Simulation summary

Q: What does r2SCAN+rVV10 give for K2PdBr4Cl2 (C2/m)?
A: The electric field gradient V$_{zz}$ at K is -0.56 ×10²¹ V/m², the η$_Q$(K) is 0.02, the K quadrupolar coupling constant C$_Q$ (absolute value) is 0.823 MHz, the max. NQR freq. (K) is 0.412 MHz, the electric field gradient V$_{zz}$ at Br is 54.7 ×10²¹ V/m² and the η$_Q$(Br) is 0.03.

Task: estimate the r2SCAN meta-GGA result for RuAl$_6$ (No. 63).
Answer: electric field gradient V$_{zz}$ at Ru 2.55 ×10²¹ V/m², η$_Q$(Ru) 0.01, Ru quadrupolar coupling constant C$_Q$ (absolute value) 28.4 MHz and max. NQR freq. (Ru) 8.52 MHz

Q: What does r2SCAN meta-GGA give for ZrZn$_2$Ga (No. 123)?
A: The electric field gradient V$_{zz}$ at Zr is 0.53 ×10²¹ V/m², the η$_Q$(Zr) is 0.00, the Zr quadrupolar coupling constant C$_Q$ (absolute value) is 2.24 MHz, the max. NQR freq. (Zr) is 0.671 MHz, the electric field gradient V$_{zz}$ at Zn is 4.87 ×10²¹ V/m² and the η$_Q$(Zn) is 0.19.

Q: What does r2SCAN meta-GGA give for TiCrNi$_6$ (No. 187)?
A: The electric field gradient V$_{zz}$ at Ti is -0.96 ×10²¹ V/m², the η$_Q$(Ti) is 0.00, the Ti quadrupolar coupling constant C$_Q$ (absolute value) is 5.73 MHz, the max. NQR freq. (Ti) is 1.23 MHz, the electric field gradient V$_{zz}$ at Cr is -0.38 ×10²¹ V/m² and the η$_Q$(Cr) is 0.00.

Task: estimate the r2SCAN meta-GGA result for BaSeO$_3$ (barium selenite) (No. 14).
Answer: electric field gradient V$_{zz}$ at Ba -8.29 ×10²¹ V/m², η$_Q$(Ba) 0.69, Ba quadrupolar coupling constant C$_Q$ (absolute value) 47.3 MHz, max. NQR freq. (Ba) 25.5 MHz, electric field gradient V$_{zz}$ at Se -34.4 ×10²¹ V/m² and η$_Q$(Se) 0.08

Task: estimate the r2SCAN meta-GGA result for CaSc$_3$Au$_4$ (No. 166).
Answer: electric field gradient V$_{zz}$ at Ca -0.37 ×10²¹ V/m², η$_Q$(Ca) 0.00, Ca quadrupolar coupling constant C$_Q$ (absolute value) 0.364 MHz and max. NQR freq. (Ca) 0.078 MHz

Q: What does r2SCAN+U give for BaCr$_2$Nb$_2$O$_{11}$ (No. 5)?
A: The electric field gradient V$_{zz}$ at Ba is -12.4 ×10²¹ V/m², the η$_Q$(Ba) is 0.02, the Ba quadrupolar coupling constant C$_Q$ (absolute value) is 70.5 MHz, the max. NQR freq. (Ba) is 35.3 MHz, the electric field gradient V$_{zz}$ at Cr is -7.63 ×10²¹ V/m² and the η$_Q$(Cr) is 0.80.

Q: What does r2SCAN meta-GGA give for NiPtIn4 (P4/mmm)?
A: The electric field gradient V$_{zz}$ at In is 0.84 ×10²¹ V/m², the η$_Q$(In) is 0.62, the In quadrupolar coupling constant C$_Q$ (absolute value) is 15.6 MHz and the max. NQR freq. (In) is 2.52 MHz.

Task: estimate the r2SCAN meta-GGA result for La$_2$AgSi$_2$ (No. 127).
Answer: electric field gradient V$_{zz}$ at Si -4.04 ×10²¹ V/m² and η$_Q$(Si) 0.36

Task: estimate the r2SCAN meta-GGA result for Ba$_5$(BO$_3$)$_3$(CN) (No. 20).
Answer: electric field gradient V$_{zz}$ at C -8.15 ×10²¹ V/m², η$_Q$(C) 0.05, electric field gradient V$_{zz}$ at N -8.98 ×10²¹ V/m², η$_Q$(N) 0.07, N quadrupolar coupling constant C$_Q$ (absolute value) 4.44 MHz and max. NQR freq. (N) 3.41 MHz

Task: estimate the r2SCAN meta-GGA result for BaMg$_3$Ir (No. 221).
Answer: electric field gradient V$_{zz}$ at Ba 0.00 ×10²¹ V/m², electric field gradient V$_{zz}$ at Mg -3.90 ×10²¹ V/m², η$_Q$(Mg) 0.00, Mg quadrupolar coupling constant C$_Q$ (absolute value) 18.8 MHz, max. NQR freq. (Mg) 5.63 MHz and electric field gradient V$_{zz}$ at Ir 0.00 ×10²¹ V/m²

Task: estimate the r2SCAN+rVV10 result for Rb$_2$NaGaBi$_2$ (No. 72).
Answer: electric field gradient V$_{zz}$ at Rb -2.66 ×10²¹ V/m², η$_Q$(Rb) 0.24, Rb quadrupolar coupling constant C$_Q$ (absolute value) 8.58 MHz, max. NQR freq. (Rb) 4.33 MHz, electric field gradient V$_{zz}$ at Na 0.79 ×10²¹ V/m² and η$_Q$(Na) 0.29

Q: What does r2SCAN meta-GGA give for Pd$_2$InSb (No. 187)?
A: The electric field gradient V$_{zz}$ at Pd is -7.44 ×10²¹ V/m², the η$_Q$(Pd) is 0.00, the Pd quadrupolar coupling constant C$_Q$ (absolute value) is 119 MHz, the max. NQR freq. (Pd) is 35.6 MHz, the electric field gradient V$_{zz}$ at In is 8.71 ×10²¹ V/m² and the η$_Q$(In) is 0.00.

Q: What does r2SCAN+rVV10 give for RbHg$_2$I (No. 63)?
A: The electric field gradient V$_{zz}$ at Rb is 2.96 ×10²¹ V/m², the η$_Q$(Rb) is 0.00, the Rb quadrupolar coupling constant C$_Q$ (absolute value) is 9.54 MHz, the max. NQR freq. (Rb) is 4.77 MHz, the electric field gradient V$_{zz}$ at I is 0.56 ×10²¹ V/m² and the η$_Q$(I) is 0.59.

Q: What does r2SCAN+rVV10 give for YZnInTe$_3$ (No. 11)?
A: The electric field gradient V$_{zz}$ at Y is 1.59 ×10²¹ V/m², the η$_Q$(Y) is 0.67, the electric field gradient V$_{zz}$ at Zn is -0.72 ×10²¹ V/m², the η$_Q$(Zn) is 0.97, the Zn quadrupolar coupling constant C$_Q$ (absolute value) is 2.13 MHz and the max. NQR freq. (Zn) is 0.567 MHz.

Task: estimate the r2SCAN meta-GGA result for La$_2$CoRu (No. 11).
Answer: electric field gradient V$_{zz}$ at Co -5.70 ×10²¹ V/m², η$_Q$(Co) 0.12, Co quadrupolar coupling constant C$_Q$ (absolute value) 57.9 MHz, max. NQR freq. (Co) 12.4 MHz, electric field gradient V$_{zz}$ at Ru 7.12 ×10²¹ V/m² and η$_Q$(Ru) 0.91

Task: estimate the r2SCAN meta-GGA result for Ba2Ni5Ga4 (Fmmm).
Answer: electric field gradient V$_{zz}$ at Ba -11.4 ×10²¹ V/m², η$_Q$(Ba) 0.98, Ba quadrupolar coupling constant C$_Q$ (absolute value) 65.2 MHz, max. NQR freq. (Ba) 37.4 MHz, electric field gradient V$_{zz}$ at Ga -6.97 ×10²¹ V/m² and η$_Q$(Ga) 0.33

Q: What does r2SCAN meta-GGA give for Rb$_3$Ba$_2$RhO$_6$ (No. 12)?
A: The electric field gradient V$_{zz}$ at Ba is 21.3 ×10²¹ V/m², the η$_Q$(Ba) is 0.16, the Ba quadrupolar coupling constant C$_Q$ (absolute value) is 122 MHz, the max. NQR freq. (Ba) is 61.1 MHz, the electric field gradient V$_{zz}$ at Rh is 12.2 ×10²¹ V/m² and the η$_Q$(Rh) is 0.08.

Q: What does r2SCAN meta-GGA give for NaMo3S3 (P63/m)?
A: The electric field gradient V$_{zz}$ at Na is -0.11 ×10²¹ V/m², the η$_Q$(Na) is 0.00, the Na quadrupolar coupling constant C$_Q$ (absolute value) is 0.284 MHz, the max. NQR freq. (Na) is 0.142 MHz, the electric field gradient V$_{zz}$ at Mo is 7.07 ×10²¹ V/m² and the η$_Q$(Mo) is 0.74.

Task: estimate the r2SCAN+rVV10 result for Cs4LiCa3Br12 (Im-3m).
Answer: electric field gradient V$_{zz}$ at Cs -1.54 ×10²¹ V/m², η$_Q$(Cs) 0.00, Cs quadrupolar coupling constant C$_Q$ (absolute value) 0.128 MHz, max. NQR freq. (Cs) 0.027 MHz, electric field gradient V$_{zz}$ at Li 0.00 ×10²¹ V/m² and electric field gradient V$_{zz}$ at Ca 0.04 ×10²¹ V/m²

Q: What does r2SCAN meta-GGA give for Mg$_2$TaAl$_5$ (No. 139)?
A: The electric field gradient V$_{zz}$ at Mg is -0.18 ×10²¹ V/m², the η$_Q$(Mg) is 0.00, the Mg quadrupolar coupling constant C$_Q$ (absolute value) is 0.875 MHz, the max. NQR freq. (Mg) is 0.262 MHz, the electric field gradient V$_{zz}$ at Ta is -14.8 ×10²¹ V/m² and the η$_Q$(Ta) is 0.00.

Q: What does r2SCAN meta-GGA give for LaCo$_3$Ga$_2$ (No. 191)?
A: The electric field gradient V$_{zz}$ at Ga is -9.06 ×10²¹ V/m², the η$_Q$(Ga) is 0.83, the Ga quadrupolar coupling constant C$_Q$ (absolute value) is 37.5 MHz and the max. NQR freq. (Ga) is 20.8 MHz.

Q: What does r2SCAN meta-GGA give for Gd6H2C3O (C2/m)?
A: The electric field gradient V$_{zz}$ at H is -0.05 ×10²¹ V/m², the η$_Q$(H) is 0.86, the H quadrupolar coupling constant C$_Q$ (absolute value) is 0.0037 MHz, the max. NQR freq. (H) is 0.0036 MHz, the electric field gradient V$_{zz}$ at O is -1.12 ×10²¹ V/m² and the η$_Q$(O) is 0.17.

Task: estimate the r2SCAN+rVV10 result for YB (No. 63).
Answer: electric field gradient V$_{zz}$ at Y 8.60 ×10²¹ V/m², η$_Q$(Y) 0.34, electric field gradient V$_{zz}$ at B -1.06 ×10²¹ V/m², η$_Q$(B) 0.07, B quadrupolar coupling constant C$_Q$ (absolute value) 1.04 MHz and max. NQR freq. (B) 0.523 MHz